First-principles data

We ran r²SCAN+rVV10 on the reaction HfCp2Cl2 → Hf(C5H5)2Cl* + Cl* (opening one of the surface's Si-Si bonds; HfCp2Cl2 = dichlorobis(cyclopentadienyl)hafnium) on silicon (100) surface, 2×1 dimer reconstruction, with one hydrogen atom on each dimer atom (in-plane cell area 1.18 nm²) (remark: not checked against measurements) and found that its ΔE, separated reactants → adsorbed products is 0.21 eV.

When the reaction Ru(PhEt)(Et-chd) → Ru(PhEt)* + Et-chd* (Ru(PhEt)(Et-chd) = (1-ethyl-1,4-cyclohexadiene)(ethylbenzene)ruthenium) at a full inhibitor layer of pyridine (bound by pyridine → pyridine*; 2.5 per nm²), less one molecule per cell, on clean (0001) surface of ruthenium (in-plane cell area 1.57 nm²) is calculated with rev-vdW-DF2//r²SCAN+rVV10 (remark: not checked against measurements), the ΔE, separated reactants → adsorbed products is -2.22 eV.

When the reaction SiH2I2 → SiHI2* + H* on clean (111) surface of copper (in-plane cell area 0.88 nm²) is calculated with RPBE//r²SCAN+rVV10 (remark: not checked against measurements), the ΔE, separated reactants → adsorbed products is -0.03 eV.

We ran optB88-vdW//rev-vdW-DF2 on the reaction tmm* → CH2C(CH)CH2* + H* on Si-terminated tetragonal WSi2(112) (tmm: trimethylenemethane) (remark: not checked against measurements) and found that its reaction energy at infinite separation of the adsorbed species is 0.18 eV.

We ran optB88-vdW//r²SCAN+rVV10 on the reaction CF3COOH → O2CCF3* + H* (opening one of the surface's Si-O bonds) on amorphous SiO2 with 4.1 OH per nm² (1.45 nm² cell) (remark: not checked against measurements; one patch of a glass that a learned potential made; the slab has a lower form) and found that its ΔE, separated reactants → adsorbed products, annealed surface is -0.60 eV.

We ran HSE06-D3(BJ)//r²SCAN+rVV10 on the reaction BH2* + H* → BH* + H2(g) (elimination from an adsorbed fragment; the group's H leaves with the other site's H) at the two atoms of one dimer (Ge-BH2 and Ge-H) on otherwise H-passivated Si(001)-2×1 surface (in-plane supercell area 2.36 nm²) (remark: not checked against measurements; other bonds change too; the initial surface has a lower form; the surface rearranged as it relaxed) and found that its reaction energy to the separated products is 1.41 eV and its E_rxn, adsorbed final state, no desorption is 1.37 eV.

When the etch step (*N)2SiF2 + HF(g) → (*N)SiF3 + *NH (HF breaking the Si-N back bond; once the site has reacted with 1 HF) on amorphous Si3N4 with 4.3 NH2 and 4.3 NH per nm² (at the Si that starts bonded to F at 1.59, F at 1.61, N at 1.73 and N at 1.75 Å, whose 1.73 Å bond breaks, 1.16 nm² cell) is calculated with r²SCAN+rVV10 (remark: not checked against measurements; its edge-sharing tetrahedra may be unusually reactive; one patch of a glass that a learned potential made; one site of one small amorphous model; the surface is metastable, as it has a lower form), the E_rxn (product minus isolated reactants) is -0.22 eV.

We ran RPBE//rev-vdW-DF2 on *CoH(PF2) → *Co(PF2) + *H on the Al/Co-terminated CoAl(110) facet (remark: this method puts whole depositions too far uphill) and found that its reaction energy at infinite separation of the adsorbed species is -0.11 eV.

We ran optB88-vdW//rev-vdW-DF2 on the reaction Co(Me-amd)2* + H* → Co(Me-amd)* + HMe-amd* on Co/Si-terminated CoSi(100) (HMe-amd: N,N'-dimethylacetamidine, Me-amd: N,N'-dimethylacetamidinate) (remark: this method puts whole depositions too far uphill) and found that its reaction energy at infinite separation of the adsorbed species is 0.34 eV.

We ran r²SCAN+rVV10//rev-vdW-DF2 on the reaction SiCl2I* → SiCl2* + I* on Si-terminated TaSi2(10-12) (remark: not checked against measurements; the surface itself rearranges) and found that its reaction energy at infinite separation of the adsorbed species is -0.45 eV.

We ran optB88-vdW//rev-vdW-DF2 on the reaction AlH(iPr-amd)* → AlH* + iPr-amd* on Al-terminated θ-CuAl2(001) (iPr-amd: N,N'-diisopropylacetamidinate) (remark: this method puts whole depositions too far uphill) and found that its reaction energy at infinite separation of the adsorbed species is 0.09 eV.

We ran r²SCAN+rVV10//rev-vdW-DF2 on the loss of one F atom from adsorbed SiF2 to the Mo(110) surface, leaving SiF* and F*, at a silicon precoverage of 14.3 atoms per nm² (slab cell with a surface area of 1.12 nm²) (remark: not checked against measurements) and found that its reaction energy at infinite separation of the adsorbed species is -0.04 eV.